DFT results

crystal & space group & case & method & remark & result \\
\hline
monoclinic NbTaY$_2$O$_8$ & C2, No. 5 & - & PBEsol & - & bulk modulus B 160 GPa \\
K4PCl & R-3m & - & PBEsol & - & atomic volume 37.3 Å³ per atom \\
monoclinic SnCoNa$_2$O$_4$ & C2/m, No. 12 & -2% biaxial strain parallel to (001) & r2SCAN & - & longest Co–neighbour distance in the first coordination sphere 2.249 Å; strain perpendicular to the (001) plane 1.281 % \\
hexagonal Sn$_5$Ba & P6/mmm, No. 191 & - & MACE-MPA-0 (machine-learned potential) & - & heat of formation -0.31 eV atom⁻¹ \\
monoclinic HfMg$_4$SiO$_8$ & C2/m, No. 12 & -2% axial strain in the [010] direction & PBE & - & longest O–neighbour distance in the first coordination sphere 2.145 Å; average transverse strain 0.564 % \\
tetragonal HgAgNaTe$_2$ & P$\bar{4}$m2, No. 115 & - & AM05 & doubtful & VRH shear modulus G 10.38 GPa; VRH Young's modulus 28.58 GPa; elastic modulus C$_{11}$ 54.63 GPa; elastic modulus C$_{12}$ 28.76 GPa; elastic modulus C$_{13}$ 32.12 GPa; elastic modulus C$_{33}$ 51.65 GPa \\
trigonal Bi$_3$Te$_2$Se & P3m1, No. 156 & -0.8% biaxial strain parallel to (0001) & PET-MAD-S 1.6+D3(BJ) (machine-learned potential) & - & atomic volume 33.0 Å³ per atom \\
rhombohedral Al$_4$C$_2$Sn & R3m, No. 160 & - & PET-MAD-S 1.6 (machine-learned potential) & - & heat of formation 0.05 eV atom⁻¹ \\
tetragonal In$_2$Ca$_2$O$_5$ & I4/mmm, No. 139 & - & SevenNet-l3i5 (machine-learned potential) & without LO-TO splitting & highest-frequency Γ mode without LO–TO splitting 858 cm-1 \\
trigonal W$_2$SSe$_3$ & P3m1, No. 156 & -1.5% axial strain in the [1$\bar{1}$00] direction & LDA & - & atomic volume 18.7 Å³ per atom \\
hexagonal ZrSiC$_2$ & P6$_3$mc, No. 186 & - & r2SCAN & - & cell length a 3.307 Å; unit cell dimension c 11.25 Å; ρ 4.468 g/cm^3; avg. NN distance r$_{NN}$ 1.974 Å; shortest C–X distance (X in the first shell) 1.893 Å; longest C–neighbour distance in the first coordination sphere 2.118 Å \\
trigonal MoTaN$_2$ & P$\bar{3}$m1, No. 164 & -1.6% biaxial strain parallel to (10$\bar{1}$0) & PET-OMAD-S (machine-learned potential) & - & strain-induced change in total energy 10.88 meV atom⁻¹; average in-plane stress (σ$_{xx}$ + σ$_{yy}$)/2 (tensile > 0) -10.63 GPa \\